Calculated properties

| Formula | Symmetry | Case | Theory | Remark | Isotropic ¹¹B hyperfine coupling constant [MHz] | Axial part b of the boron-11 hyperfine tensor (where A∥ = a + 2b) [MHz] |
|---|---|---|---|---|---|---|
| h-BN | P63/mmc | Al on B's site next to a vacancy of N, at the measured lattice, charge 0, spin 1/2, about C2 symmetry, nucleus: B with 3 N at 1.44 Å, 2.47 Å from the atom with the most spin, mean of 2 alike | r²SCAN on HSE06 geometries | in a test radical the isotropic part was over 25% off the all-electron value | 15.1 | 1.84 |